First-principles data

r2SCAN run on Zn4OTeS2 (space group No. 111) finished: energy of mixing from Zn4OS3 and Zn4OTe3 in the P-43m structure = 48.85 meV/atom
HSE06 run on Zn4OTe2S (space group P-42m) (remark: doubtful: it includes the strain energy of another functional's geometry) finished: energy of mixing from Zn4OS3 and Zn4OTe3 in the P-43m structure = 44.30 meV/atom